F-terminated amorphous HfO2 (6.7 F nm⁻²), C atom (bonded to 3 H and C; 0.5 Å above the adsorbate-free surface's top heavy atom) of intact adsorbed AlEt3, adsorbed at an areal density of 0.84/nm² by PBEsol ΔSCF on r²SCAN+rVV10 geometries (remark: not checked against measurements; one small patch, and a learned potential made the glass; the surface is metastable, as it has a lower form) -> ΔBE(C 1s) vs. C bonded to 3 H and C in AlEt3(g) -0.95 eV
dried amorphous SiO2 substrate with exposed, strained silicon sites and 1.4 × 10¹⁴ free OH groups per cm², C atom (bonded to 3 H and C; one of 4 alike) of intact adsorbed SiH3(NiPr2), adsorbed at an areal density of 0.69/nm² by PBEsol ΔSCF on r²SCAN+rVV10 geometries (remark: not checked against measurements; one small patch, and a learned potential made the glass; the surface is metastable, as it has a lower form; at best metastable, as a reacted form is lower) -> ΔBE(C 1s) vs. C bonded to 3 H and C in SiH3(NiPr2)(g) 0.15 eV
hydroxyl-covered (0001) face of alpha-Al2O3 bearing 15.3 bridged OH groups per square nanometre, C atom (in C4H10O2Si; bonded to 3 H and C; one of 2 alike) of the adsorbed product of the step O-H* + O-Si(OEt)3* → (O)2Si(OEt)2* + EtOH (earlier: Si(OEt)4 binds at O-H and loses OEt as EtOH), adsorbed at an areal density of 0.73/nm² by HSE06 ΔSCF on r²SCAN+rVV10 geometries (remark: not checked against measurements; the product may have lower forms) -> ΔEB(C 1s) versus C bonded to 3 H and C in Si(OEt)4 vapour -1.00 eV
bare Ge(100) p(2×2) surface with tilted dimers, C atom (in C2H6N; bonded to 3 H and N; one of 2 alike) of the adsorbed product of the step Zr(NMe2)4 → Zr(NMe2)3* + NMe2*, adsorbed at an areal density of 0.78/nm² by HSE06 ΔSCF on r²SCAN+rVV10 geometries (remark: not checked against measurements; the product may have lower forms) -> ΔBE C 1s vs. isolated Zr(NMe2)4 molecule (C bonded to 3 H and N, 8-atom average) -0.93 eV
bare AlN(10-10), C atom (bonded to 3 H and Pt; C-Pt 2.05 Å; one of 2 alike) of adsorbed Pt(MeCp)Me3 (with a ligand detached from its metal), coverage 1.08 per nm² by PBEsol ΔSCF on r²SCAN+rVV10 geometries (remark: not checked against measurements; partly dissociated, with a bond stretched by over 18%) -> core-level C 1s binding-energy shift (relative to C bonded to 3 H and Pt in gaseous Pt(MeCp)Me3) -0.31 eV
bare Ru(0001), C atom (bonded to 3 H and C; one of 9 alike) of intact adsorbed Ta(NtBu)(NEt2)3, coverage 0.63 per nm² by PBEsol ΔSCF on r²SCAN+rVV10 geometries (remark: not checked against measurements; a charge-transfer final state, so the main line may lie higher) -> core-level C 1s binding-energy shift (relative to C bonded to 3 H and C in gaseous Ta(NtBu)(NEt2)3, a mean over 9 such atoms, after adding the adsorbate-free surface's work function) 0.32 eV